At the r²SCAN level, the Pb$_{\mathrm{Ga}}$ defect in rhombohedral Ti$_{3}$GaC (R$\bar{3}$m) (1 out of 7) shows a substitution energy of 0.86 eV.

At the r2SCAN+SOC level, the Ba$_{\mathrm{La}}$ defect in tetragonal LaPd$_{5}$P (P4/mmm) (1 out of 4) shows a substitution energy of 1.92 eV.